{"formula": "reactant complex of the gas-phase reaction Ir(Me-amd)(CO)2 + H2O → IrH(Me-amd)(OH)(CO)2 (oxidative addition)", "case": "singlet; Me-amd: N,N'-dimethylacetamidinate", "xc": "ωB97X-D3(BJ)", "entropy at 298 K and 1 bar relative to the separated reactants [J/(mol K)]": -128.4, "total Hirshfeld charge on the first reactant's atoms [e]": 0.03}
{"formula": "reactant adduct in the vapor-phase protolysis step TaCl5 + CH3CH2OH → Ta(CH3CH2O)Cl4 + HCl", "case": "singlet", "xc": "ωB97X-D3(BJ)", "entropy at 298 K and 1 bar relative to the separated reactants [J/(mol K)]": -154.5, "total Hirshfeld charge on the first reactant's atoms [e]": -0.25}
{"formula": "intermediate of the gas-phase silylation Cu(dmap)2 + SiHCl3 → Cu(SiCl3)(dmap) + Hdmap", "case": "doublet, whose only reacting bonds are the old Cu-O and the new H-O; Hdmap: 1-dimethylamino-2-propanol, dmap: 1-dimethylamino-2-propoxide", "xc": "ωB97X-D3(BJ)", "entropy at 298 K and 1 bar relative to the separated reactants [J/(mol K)]": -173.5, "Cu-Cl distance (additional bond between the two reactants) [Å]": 2.69, "Cu-Cl Mayer bond order (additional bond between the two reactants)": 0.26, "total Hirshfeld charge on the first reactant's atoms [e]": 0.43, "net spin population on the first reactant's atoms": 1.00}
{"formula": "initial complex of MoO2Cl2 with In(CH3)3 on the gas-phase ligand-exchange pathway to MoO2(CH3)Cl + In(CH3)2Cl", "case": "singlet", "xc": "ωB97X-D3(BJ)", "entropy at 298 K and 1 bar relative to the separated reactants [J/(mol K)]": -160.4, "total Hirshfeld charge on the first reactant's atoms [e]": 0.12}
{"formula": "the reactant complex of the gas-phase ligand exchange WBr5 + Al(CH3)3 → W(CH3)Br4 + Al(CH3)2Br", "case": "doublet", "xc": "ωB97X-D3(BJ)", "entropy at 298 K and 1 bar relative to the separated reactants [J/(mol K)]": -164.4, "total Hirshfeld charge on the first reactant's atoms [e]": 0.29, "net spin population on the first reactant's atoms": 0.99}
{"formula": "reactant adduct in the vapor-phase protolysis step TaCl5 + PH3 → Ta(PH2)Cl4 + HCl", "case": "singlet", "xc": "ωB97X-D3(BJ)", "entropy at 298 K and 1 bar relative to the separated reactants [J/(mol K)]": -145.3, "total Hirshfeld charge on the first reactant's atoms [e]": -0.26}
{"formula": "an intermediate of the gas-phase ligand exchange PtCl2(CO)2 + GeH4 → PtHCl(CO)2 + GeH3Cl", "case": "singlet, whose only reacting bonds are the old Pt-Cl and the new Pt-H", "xc": "ωB97X-D3(BJ)", "entropy at 298 K and 1 bar relative to the separated reactants [J/(mol K)]": -126.9, "Pt-Ge distance (additional bond between the two reactants) [Å]": 2.43, "Pt-Ge Mayer bond order (additional bond between the two reactants)": 0.70, "Cl-H distance (additional bond between the two reactants) [Å]": 3.96, "Cl-H Mayer bond order (additional bond between the two reactants)": 0.14, "total Hirshfeld charge on the first reactant's atoms [e]": -0.02}
{"formula": "reactant-side complex (gas-phase oxidative addition, RuCl2(CO)2 + H2O → RuH(OH)Cl2(CO)2)", "case": "singlet", "xc": "ωB97X-D3(BJ)", "entropy at 298 K and 1 bar relative to the separated reactants [J/(mol K)]": -145.0, "total Hirshfeld charge on the first reactant's atoms [e]": -0.20}
{"formula": "reactant complex of the gas-phase ligand exchange Rh(acac)(cod) + Al(CH3)2Cl → Rh(cod)Cl + Al(acac)(CH3)2", "case": "singlet; acac: acetylacetonate, cod: 1,5-cyclooctadiene", "xc": "ωB97X-D3(BJ)", "entropy at 298 K and 1 bar relative to the separated reactants [J/(mol K)]": -186.8, "total Hirshfeld charge on the first reactant's atoms [e]": 0.29}
{"formula": "reactant adduct in the vapor-phase protolysis step Al(C2H5)3 + CH3CH2OH → Al(CH3CH2O)(C2H5)2 + C2H6", "case": "singlet", "xc": "ωB97X-D3(BJ)", "entropy at 298 K and 1 bar relative to the separated reactants [J/(mol K)]": -172.6, "total Hirshfeld charge on the first reactant's atoms [e]": -0.29}
{"formula": "the reactant complex of the gas-phase insertion SnCl2 + SiHCl → Sn(SiHCl2)Cl", "case": "singlet", "xc": "ωB97X-D3(BJ)", "entropy at 298 K and 1 bar relative to the separated reactants [J/(mol K)]": -164.7, "Sn-H distance (additional bond between the two reactants) [Å]": 2.02, "Sn-H Mayer bond order (additional bond between the two reactants)": 0.35, "total Hirshfeld charge on the first reactant's atoms [e]": 0.08}
{"formula": "the reactant complex of the gas-phase protolysis AlH(CH3)2 + PH3 → Al(CH3)2(PH2) + H2", "case": "singlet", "xc": "ωB97X-D3(BJ)", "entropy at 298 K and 1 bar relative to the separated reactants [J/(mol K)]": -139.2, "total Hirshfeld charge on the first reactant's atoms [e]": -0.28}
{"formula": "intermediate of the gas-phase ligand exchange AlH(CH3CH(CH3)O)(CH3) + AlH3 → AlH2(CH3CH(CH3)O) + AlH2(CH3)", "case": "singlet, with both the old and the new bonds", "xc": "ωB97X-D3(BJ)", "entropy at 298 K and 1 bar relative to the separated reactants [J/(mol K)]": -164.2, "Al-Al distance (additional bond between the two reactants) [Å]": 2.57, "Al-Al Mayer bond order (additional bond between the two reactants)": 0.31, "total Hirshfeld charge on the first reactant's atoms [e]": 0.06}
{"formula": "the product complex of the gas-phase abstraction RuCl2(CO)3 + CH3 → RuCl(CO)3 + CH3Cl", "case": "doublet", "xc": "ωB97X-D3(BJ)", "entropy at 298 K and 1 bar relative to the separated reactants [J/(mol K)]": -121.2, "total Hirshfeld charge on the first reactant's atoms [e]": -0.12, "net spin population on the first reactant's atoms": 0.99}
{"formula": "reactant adduct in the vapor-phase protolysis step In(CH3)(NH2)2 + NH3 → In(NH2)3 + CH4", "case": "singlet", "xc": "ωB97X-D3(BJ)", "entropy at 298 K and 1 bar relative to the separated reactants [J/(mol K)]": -145.5, "total Hirshfeld charge on the first reactant's atoms [e]": -0.21}
{"formula": "initial complex of WBr5 with Al(C2H5)3 on the gas-phase ligand-exchange pathway to W(C2H5)Br4 + Al(C2H5)2Br", "case": "doublet", "xc": "ωB97X-D3(BJ)", "entropy at 298 K and 1 bar relative to the separated reactants [J/(mol K)]": -191.0, "total Hirshfeld charge on the first reactant's atoms [e]": 0.32, "net spin population on the first reactant's atoms": 0.99}